HfZrO4 in P21, Ta on Hf's site, an ordered alloy
functional: HSE06
remark: a further charge may be stable; the carriers may be the host's own; a charge may not be stable; this method missed its lab check
lowest value of q among the stable charge states: -5 e

reaction Si2H6* → SiH3SiH2* + H* on Si-terminated IrSi(011) (axes b < a < c) precovered with 4.4 PF3 per nm², 1.57 nm² cell
functional: harmonic transition-state theory on RPBE//rev-vdW-DF2
remark: the surface itself rearranges; a bond is so stretched that an adsorbate may be little more than its pieces; the saddle has no imaginary mode on a rigid slab
300 °C reverse rate constant per site at unit coverages, log10(k/s⁻¹): 13.1

AlN, Zn_Al–H_i pair, charge +1, spin 1/2, about Cs symmetry, nucleus: Zn with 1 H at 1.85 Å, 3 N at 1.89 to 2.04 Å and 2 Al at 2.62 to 2.63 Å, part of the defect, 2.04 Å from the atom with the most spin
functional: PBEsol on HSE06 geometries
CQ(⁶⁷Zn): -41.2 MHz
net spin within the atom's Voronoi cell: 0.060 electrons

Si-rich a-SiN:H with 13 at.% H (Si52N56H16 model), one He atom, at one cell's bottleneck, in a ring of 6 Si and 4 N atoms, centred 1.85 Å from the nearest atom of the undisturbed glass, closest contact He to N 2.12 Å
functional: rev-vdW-DF2 on r²SCAN+rVV10 geometries
remark: not checked against measurements; the glass is a bond-switching model
bottleneck energy of the easiest permeation path through the glass, relative to the permeant in vacuum: 1.21 eV
activation energy for diffusion, from the most stable site to the top of the easiest path through the glass: 1.23 eV

amorphous indium gallium oxide (1:5 In:Ga) with one O replaced by F, at an O site originally bonded to Ga at 1.87 Å, Ga at 1.91 Å, Ga at 1.92 Å
functional: r²SCAN
remark: a learned potential made the glass; not checked against measurements; one site in one model; includes a lasting rearrangement of the glass
Fermi level, counted upwards from the conduction band minimum, at which the ion takes two electrons and parts into a neutral O vacancy and a distant ion (charge +1): 0.44 eV

amorphous Si2N2O with 1.7 NH2, 3.4 OH and 3.4 NH per nm², etch step (*N)(*O)2Si(OH) + H2O(g) → (*N)(*O)Si(OH)2 + *OH (H2O breaking the Si-O back bond, with a neighbouring group of the surface as the proton's relay), at the Si that starts bonded to O at 1.62, O at 1.63, O at 1.63 and N at 1.71 Å, whose 1.63 Å bond breaks, 1.18 nm² cell
functional: r²SCAN+rVV10
remark: one patch of a glass that a learned potential made; one site of one small amorphous model; the surface is metastable, as it has a lower form
ZPE correction to Ea (adsorbed state → TS): -0.03 eV
ZPE correction to the transition-state energy relative to the separated reactants: 0.10 eV
ZPE correction to E_ads (before reaction): 0.13 eV

Zn substituting for Al at the Σ5 (310)[001] symmetric tilt grain boundary in θ-CuAl2, 2.2 solute atoms per nm²
functional: r²SCAN + Landauer transport
remark: this method missed its lab check on pure metals' clean boundaries; may include another fault beside the boundary; may not be converged
change in specific resistance relative to the clean grain boundary: 0.015 fΩ m²
specific resistance: 0.517 fΩ m²
⟨R⟩, average electron reflection probability: 32.4 %
area-normalized Landauer conductance: 0.6258 ×10¹⁵ S/m²

4H-SiC, Be_Si defect, 4H polytype, charge 0, spin 1, on the hexagonal site of Si, about Cs symmetry, nucleus: Be with 3 C at 1.77 to 2.06 Å, part of the defect, 2.06 Å from the atom with the most spin
functional: DD-PBE0 on HSE06 geometries
isotropic hyperfine coupling constant for ⁹Be: 3.44 MHz
⁹Be anisotropic hyperfine parameter b (A∥ = a + 2b): 0.75 MHz
e²qQ/h (⁹Be): -1.29 MHz
net spin within the atom's Voronoi cell: 0.117 electrons

hydroxylated monoclinic HfO2(001), 7.6 bridging OH groups per square nanometre, one impact of a neutral 25 eV Ar atom, incident along the normal, aimed at a point 0.1 Å from the highest Hf atom, on a line that passes 1.83 Å from O at the top and 1.78 Å from O 0.3 Å below the top, slab at 0 K, depths below the host's highest atom, negative above it
functional: r²SCAN molecular dynamics
remark: one trajectory, not a mean
projectile kinetic energy Ek at time 38.9 fs: 9.61 eV
projectile kinetic energy Ek at time 47.9 fs: 11.74 eV
projectile kinetic energy Ek at time 56.9 fs: 11.96 eV
projectile kinetic energy Ek at time 65.9 fs: 11.98 eV
projectile kinetic energy Ek at time 74.9 fs: 11.97 eV

Sc–N bond cleavage in Sc(OH)F(H2O)-NHSc(OH)2(H2O) (a cluster model of ScN) by HF2⁻ in aqueous solution, 3 further explicit waters, etchant at 1 mol/L, a path on which the metal first binds the new group
functional: r²SCAN-D4/SMD//B3LYP-D4
remark: this method missed its lab check; includes the metal's uptake of water; the metal may hold too few waters; forms with a further bridge, which can be much lower, were left out
ΔG of the reactant complex vs. separated reactants (25 °C): -84.9 kJ mol⁻¹
relative Gibbs energy of TS1 (Sc-F formation, 25 °C, separated reactants taken as zero): -59.4 kJ mol⁻¹
ΔG(INT1) at 25 °C relative to separated reactants (scissile bond intact, incoming non-water ligand coordinated to the metal): -116.0 kJ mol⁻¹
free energy of the second transition state (formation of the Sc–F bond) relative to the isolated reactants at 25 °C: -87.4 kJ mol⁻¹
ΔG of the second intermediate vs. separated reactants (bond intact, new ligand other than H2O on the metal, 25 °C): -141.1 kJ mol⁻¹
Gibbs free energy of TS3 (Sc-N bond cleavage and H transfer) relative to the separated reactants at 25 °C: -102.5 kJ mol⁻¹

fluorinated wurtzite ZnO(10-10), with 11.9 F per nm², ligand transfer F* + SiBr(CH3)3 → Br* + SiF(CH3)3, which hands Br to a top Zn atom (originally bonded to 4 F and 1 O), 1.34 nm² cell
functional: r²SCAN+rVV10
remark: this method missed its lab check on barriers; the barrier may be largely the molecule's release from another site; the surface is metastable, as it has a lower form
intrinsic activation energy (relative to the adsorbed reactant): 0.55 eV
transition-state energy relative to the separated reactants: -0.18 eV
ETS − E_products(ads): 1.15 eV

rearranged configuration of clean monoclinic ZrO2(001) after HBr adsorption at 11.2 molecules/nm², 1.07 nm² cell
functional: r²SCAN+rVV10
remark: a rebuilt layer, which a real surface needn't reach
mean Bader charge of added H bonded to 1 O: 0.62 e
mean H-O bond distance for added H coordinated to 1 O: 0.981 Å

V2AlC in P6_3/mmc, molybdenum diffusion via vacancies, on Al's site, paired with a vacancy of Al
functional: PBEsol on r²SCAN geometries
remark: the same calculation in r2SCAN missed its lab check; diffusion in real samples may be far faster
activation energy of diffusion with equilibrium vacancies, referenced to bulk Al: 4.18 eV

amorphous phase of WO3, reaction W-O + H2 → W-H + H-O of one molecule with one W-O bond, at one 1.69 Å bond picked as typical, with the attacked W bonded to 5 O, and the leaving O to 1 W
functional: r²SCAN on r²SCAN+rVV10 geometries
remark: barely checked against measurements; a learned potential made the glass; its cells are open ones, with large voids; probably about 0.2 eV too low, to judge by coupled cluster on molecules; the search is unsure in glasses with a metal; reducing the cations instead may be far more favourable; the attacked bond doesn't fully break
barrier height ΔE‡ relative to the infinitely separated molecule and glass: 1.85 eV
ETS − E(lowest state of the molecule beside the bond): 1.82 eV

GaN(0001), with H on three in four of the top Ga atoms, recoil ejection of H from the surface, kick along the outward normal to the H atom, which has 1 H-Ga bond to the surface and is outermost, 1.05 nm² cell at 0 K, one trajectory after a recoil of 3.63 eV
functional: r²SCAN molecular dynamics
potential energy gained by the system at time 2.15 fs: 1.04 eV
potential energy gained by the system at time 4.93 fs: 2.37 eV
potential energy gained by the system at time 9.04 fs: 3.06 eV
potential energy gained by the system at time 13.83 fs: 3.31 eV

gaseous WF5(NiPr2), name: (diisopropylamido)pentafluorotungsten
functional: B2GP-PLYP-D3(BJ)//ωB97X-D3(BJ)
remark: not checked against measurements
VIE: 9.87 eV
vertical electron affinity (VEA): 1.97 eV
adiabatic EA: 2.41 eV
vertical detachment energy of the anion: 2.75 eV

aqueous [Y(C2H3O2)2(H2O)5]⁺ ion, tricapped trigonal prismatic, singlet, ligand bound by 4 carboxyl O; ligand, in any protonation state: acetate
functional: B3LYP-D4/C-PCM with no outer waters
highest harmonic frequency: 3836 cm-1

the gas-phase reaction CoCp2 + C6H5OH → Co(OC6H5)Cp + CpH, second reactant: a molecular model of a phenolic hydroxyl; surface modeled: an oxidised carbon mask, or a resist
functional: transition-state theory with Eckart tunneling on PW6B95-D3(BJ)//ωB97X-D3(BJ)
remark: not checked against measurements; needs a change of spin, so may be far slower; another path, which needs no crossing of spins, may set the rate
decadic logarithm of the limiting high-pressure rate constant k∞ in cm³ molecule⁻¹ s⁻¹ at 100 °C on the quartet potential energy surface: -24.1
decadic logarithm of the limiting high-pressure rate constant k∞ in cm³ molecule⁻¹ s⁻¹ at 200 °C on the quartet potential energy surface: -22.0
decadic logarithm of the limiting high-pressure rate constant k∞ in cm³ molecule⁻¹ s⁻¹ at 300 °C on the quartet potential energy surface: -20.7
decadic logarithm of the limiting high-pressure rate constant k∞ in cm³ molecule⁻¹ s⁻¹ at 400 °C on the quartet potential energy surface: -19.7

IrO2(110)/PbTiO3(001)/IrO2(110) capacitor (P4mm film, O-terminated electrodes) under short-circuit conditions, 11 cation planes thick, ending in TiO2, rutile IrO2 strained to fit the film, abrupt single-domain model, at the interface that the polarization points away from
functional: r²SCAN+rVV10
remark: not checked against measurements; an electrode reconstructed; the film reconstructed here
areal density of O-O bonds: 1.3 per nm²
shortest length of O-O bonds: 1.47 Å
mean length of O-O bonds: 1.47 Å

polar orthorhombic (Pca21) ZrO2 with Ge on 3.12% of the cation sites and Ce on 3.12% of the cation sites, stress-free, one quasi-random Zr30GeCeO64 cell, lowest unconstrained path found for polarization reversal in 32 formula units
functional: r²SCAN+rVV10
remark: not checked against measurements
polarisation switching barrier: 13.5 meV per formula unit

amorphous oxide of Ga and Zn in the atomic ratio 1:2, O atom (bonded to 1 Ga and 3 Zn; 2.83 Å from the defect) at an O vacancy holding one H (charge -1; as H on metal; the missing O was bonded to 1 Ga and 2 Zn; nearest metals Zn at 1.4 Å, Ga at 1.6 Å, Zn at 2.3 Å, Zn at 3.2 Å and Zn at 3.3 Å)
functional: r²SCAN
remark: such values missed their lab check; a learned potential made the glass; metals trap two of the electrons, and in HSE06 such forms are almost never as stable as charge +1
¹⁷O quadrupolar coupling constant C_Q: -2.55 MHz
asymmetry ηQ of the quadrupole coupling tensor: 0.63

wurtzite AlN(0001) film sandwiched between two Pt(111) electrodes under short-circuit boundary conditions, 8 cation planes thick, fcc Pt strained to fit the film, abrupt single-domain model, with 1/3 N removed for each outermost cation at its top interface, polarized toward the top interface
functional: HSE06 band edges on the r²SCAN+rVV10 line-up
remark: this method missed its lab check; an electrode reconstructed
EC − EF at the interface that the polarisation points away from: 3.50 eV
φBn at the interface where P points from the film into the electrode: 1.50 eV
hole barrier height for polarization directed away from the interface: 2.11 eV
hole barrier height for polarization directed toward the interface: 4.11 eV

C in Fd-3m, As_C at the (111) intrinsic stacking fault, charge 0, with its carrier, as in a heavily doped crystal
functional: PBEsol on rescaled r²SCAN geometries (VASP)
remark: not checked against measurements
E_seg at the site nearest the fault plane, negative for binding: -0.275 eV

bare SnO2(110) in the rutile structure, ordered monolayer of the carboxylic acid C13H26O2 (R-COOH → RCOO* + H*, R = dodecyl, H* on a surface anion), 4.66 molecules per nm², 2 per cell
functional: rev-vdW-DF2
remark: this kind of calculation missed its lab check; sensitive to the slab's thickness; such tilts were far too large; not every molecule is bonded to the surface; protons moved, so the layer isn't quite the equation's product
mean tilt angle θ of the tails relative to the surface normal: 38.5 deg

alpha-quartz GeO2 in P3_121, Hf_Ge–Si_Ge pair, charge 0, atom: Hf with 4 O at 1.94 Å, part of the defect
functional: PBEsol ΔSCF on r²SCAN geometries
remark: such values missed their lab check, which had only other elements; the frozen core may make Hf's shifts 10 to 20% too large
ΔEB(Hf 4f) relative to Hf_Ge (q = 0): 0.05 eV

amorphous oxide of Ga and Zn in the atomic ratio 5:1, Ga atom (bonded to 4 O; 1.56 Å from the defect) at an O vacancy (charge +2; the missing O was bonded to 3 Ga; nearest metals Ga at 1.6 Å, Ga at 2.2 Å, Ga at 2.6 Å, Ga at 3.3 Å and Ga at 3.4 Å)
functional: r²SCAN
remark: not checked against measurements; a learned potential made the glass; includes a lasting rearrangement of the glass; without the cell's charged background, about 0.2 eV higher per unit of positive charge; with the core hole its sign may differ
initial-state gallium 1s core-electron binding energy minus its mean value in the film without defects: -0.17 eV
initial-state contribution to the Ga 1s binding energy shift, referenced to the same atom with no defect present: -0.31 eV

Sr-substituted polar orthorhombic Hf0.5Zr0.5O2 with Sr on 6.25% of cation sites and 3.12% of the O sites vacant to compensate it, clamped to the polar phase's (111) plane at +2% biaxial strain, in its own lowest orientation, one quasi-random Hf15Zr15Sr2O62 cell
functional: r²SCAN+rVV10
remark: the best-oriented polar phase is strongly distorted
average Bader charge of Sr: 1.60 e
average Bader charge of Hf: 2.72 e
average Bader charge of Zr: 2.68 e
average Bader charge of O: -1.36 e

self-trapped holes (a peroxide at charge +2) in amorphous In-Ga-Zn oxide (In:Ga:Zn = 2:3:1), on atoms within a few Å of an O site at the top of the valence band, originally bonded to Ga at 1.86 Å, Zn at 1.88 Å, In at 2.06 Å
functional: HSE06 (relaxed in HSE06)
remark: a learned potential made the glass; not checked against measurements, and a related check on crystals missed; one site in one model
(2+/0) thermodynamic transition level below the conduction band edge: 1.72 eV
(2+/0) thermodynamic transition level above the valence band edge: 0.93 eV

bare Mo(110), band of the Co-C stretch of CH bonded to two C and Co (one mode per cell) at the reacting site after the step CoCp(CO)2 → Co(C5H5)(CO)* + CO*, 1.1 nm² cell
functional: rev-vdW-DF2
remark: the product may have lower forms
⟨d⟩ of the stretching bonds: 2.095 Å

NbN in Fm-3m, under a constant hydrostatic pressure of 8 GPa, in shear on (110) along [1-10], other stresses relaxed, stress and strain counted from the hydrostatic state
functional: r²SCAN
remark: in r2SCAN the structure is unstable, or nearly so, even before it's strained
change in volume when sheared to 1.4% strain: 0.0 %
change in volume when sheared to 3.5% strain: 0.2 %
change in volume when sheared to 7% strain: 0.8 %
change in volume when sheared to 10.5% strain: 1.7 %
change in volume when sheared to 14% strain: 2.9 %
change in volume when sheared to 17.5% strain: 4.2 %

InP in F-43m, ordered alloy with Si substituting for 1 of 8 P atoms, neutral In8P7Si cell of symmetry F-43m, in tension along [111], other stresses relaxed
functional: r²SCAN
remark: not checked against measurements; earlier instabilities weren't tested
tensile σ_ideal (first true-stress peak): 12.2 GPa
engineering tensile strain at peak stress: 17.5 %
change in ideal tensile strength relative to the pure host: -3.3 %

C-type Y2O3, Si_Y defect, charge +2, C1 but nearly C2 symmetry, local vibrational mode: the highest of 4, mainly a stretch of O-Si
functional: r²SCAN
remark: its lab check passed, but had no case like this
harmonic vibrational frequency: 794 cm-1
harmonic LVM frequency ω with ³⁰Si instead of ²⁸Si as the defect Si atom: 783 cm-1
harmonic wavenumber after ¹⁶O → ¹⁸O isotopic substitution of one oxygen atom 1.68 Å from the defect's silicon: 780 cm-1